{"formula": "orthorhombic V₂Cu₃Pd₃", "sg": "No. 69", "xc": "WC", "electronic density of states near the Fermi level (within about 0.2 eV) [states/eV per atom]": 1.124, "spin polarisation of the electronic states near the Fermi level [%]": 91.29, "largest atomic spin magnetic moment [μB]": 2.107}
{"formula": "Y6Sc2CN", "sg": "P4/mmm", "xc": "HSE06", "remark": "doubtful: it includes the strain energy of another functional's geometry", "E_f [eV atom⁻¹]": -0.36}
{"formula": "tetragonal La₂Cu₂Se₅", "sg": "No. 84", "xc": "r2SCAN", "E_f [eV atom⁻¹]": -1.28}
{"formula": "trigonal Ti₂CoNi₂Si₄", "sg": "No. 164", "xc": "LDA", "mean atomic volume [Å^3/atom]": 13.4}
{"formula": "monoclinic Ag₄Cd₂SiGeSe₄Te₄", "sg": "No. 5", "xc": "HSE06", "CBM effective mass [m₀]": 0.13}
{"formula": "orthorhombic Be₃ZnTe₃S", "sg": "No. 46", "xc": "HSE12", "mh* (harmonic average over directions) [m₀]": 0.330}
{"formula": "Cd4Pb3S6Se", "sg": "R3m", "xc": "PET-MAD-S 1.6 (machine-learned potential)", "remark": "without LO-TO splitting", "highest-frequency Γ mode without LO–TO splitting [cm⁻¹]": 292}
{"formula": "hexagonal CaBi₂TiO₆", "sg": "No. 187", "case": "on the lattice of CaBi2HfO6", "xc": "HSE06", "theoretical energy gap [eV]": 1.44}
{"formula": "rhombohedral CaScS₂", "sg": "No. 166", "xc": "r2SCAN", "Debye temperature derived from elastic moduli [K]": 520.7}
{"formula": "VRe3Te8", "sg": "R-3m", "xc": "vdW-DF-C09", "remark": "doubtful: it includes the strain energy of another functional's geometry", "E_f [eV atom⁻¹]": 0.20}
{"formula": "In4AlP4As", "sg": "R3m", "case": "+2% biaxial strain in the (11-20) plane", "xc": "r2SCAN", "CBM effective mass [m₀]": 0.07}
{"formula": "rhombohedral Al₂B₃N₃P₂", "sg": "No. 160", "xc": "r2SCAN+rVV10", "D_calc [g cm⁻³]": 3.102, "⟨dNN⟩ [Å]": 1.751, "cell length a [Å]": 2.826, "lattice constant c [Å]": 44.21, "mean distance between the Al site and its first-shell neighbors [Å]": 1.849}
{"formula": "Pb2Hg2SSe3", "sg": "R3m", "xc": "PBE0", "theoretical energy gap [eV]": 1.42}
{"formula": "tetragonal LaAs₂O₄I", "sg": "No. 123", "xc": "r2SCAN", "electronic density of states near the Fermi level (within about 0.2 eV) [states/eV per atom]": 0.061}
{"formula": "triclinic Cu₂Mo₂O₇", "sg": "No. 2", "xc": "r2SCAN", "E_f [eV atom⁻¹]": -1.64}
{"formula": "monoclinic Na₄GaCl₅", "sg": "No. 12", "case": "+1% biaxial strain in the (001) plane", "xc": "r2SCAN", "mean atomic volume [Å^3/atom]": 23.3}
{"formula": "Au3TaSe4", "sg": "P-42m", "xc": "HSE06", "theoretical energy gap [eV]": 1.02}
{"formula": "hexagonal FePdNi", "sg": "No. 187", "xc": "PBEsol+DMFT", "long-time d-shell moment in the paramagnet (maximum over sites) [μB]": 2.704, "largest instantaneous d-shell moment m_inst [μB]": 2.864}
{"formula": "hexagonal Kr", "sg": "No. 194", "xc": "DSH", "theoretical energy gap [eV]": 12.47, "measured": "Kr (solid, Fm-3m): band gap 11.62 eV (4.2 K, exciton absorption series limit)"}
{"formula": "orthorhombic MgCd₃Se₃Te", "sg": "No. 25", "case": "+0.5% biaxial strain in the (001) plane", "xc": "r2SCAN", "remark": "doubtful: the average over energy may be far from the value at the Fermi level itself, and can even change the other way", "electronic density of states near the Fermi level (within about 0.2 eV) [states/eV per atom]": 0.107}
{"formula": "monoclinic Fe₃Ni₇", "sg": "No. 12", "xc": "MEAM (force field)", "lowest q = 0 optical phonon frequency ν_opt (minus sign if imaginary) [cm⁻¹]": 140.0}
{"formula": "monoclinic CoRuCu₁₀", "sg": "No. 6", "xc": "HSEsol", "remark": "doubtful: it includes the strain energy of another functional's geometry", "energy relative to the Cm ordering [meV atom⁻¹]": -4.085}
{"formula": "CaSrP2Te3Se3", "sg": "P1", "xc": "rev-vdW-DF2", "theoretical direct band gap [eV]": 1.663}
{"formula": "cubic TaRuPt₄", "sg": "No. 216", "xc": "HISS", "magnetization M [μ_B/atom]": 0.24}